DFT results

| Compound | Symmetry | Functional | net magnetization [Bohr magnetons per atom] |
|---|---|---|---|
| GeSiO4 | P3121 | r2SCANh | 0.00 |